First-principles data

DFT-PBEsol run on Nb2SiC (space group P4/mmm) finished: density of states N(E) averaged over approximately EF ± 0.2 eV = 0.526 states/eV per atom, avg. Fermi velocity vF = 5.659 10⁵ m/s
r²SCAN+rVV10 run on MoWNb2Se8 (space group Imm2) finished: volume = 22 Å³ per atom
PW91 run on cubic SnBaO3 (space group Pm-3m), +2% biaxial strain in the (111) plane, other dimensions held (remark: doubtful: the gap is so narrow that the bands may be crossed or inverted) finished: computed minimum vertical band gap = 0.547 eV [observed: unstrained SnBaO3 (cubic perovskite, Pm-3m): smallest direct gap 3.5 eV (approximate)]
DFT-PBEsol run on GaAlSc2O6 (space group R3) finished: orientationally averaged effective hole mass (harmonic average) = 1.586 m_0
DFT-PBEsol run on B3As2Sb (space group P3m1), -1.6% uniaxial strain along [0001] finished: strain-induced change in total energy = 3.657 meV/atom, axial stress under uniaxial loading (tensile positive) = -4.841 GPa
HSE06@PBE run on Sn2HfSSe5, 2D slab, +0.5% uniaxial strain along a shortest lattice vector finished: computed minimum vertical band gap = 1.496 eV
PBE+SOC run on TiTa2V5C4 (space group P3m1), -4.5% biaxial strain in the (0001) plane finished: density of states N(E) averaged over approximately EF ± 0.4 eV = 0.559 states/eV per atom
WC run on antiperovskite Sc3BIn finished: density of states N(E) averaged over approximately EF ± 0.2 eV = 0.954 states/eV per atom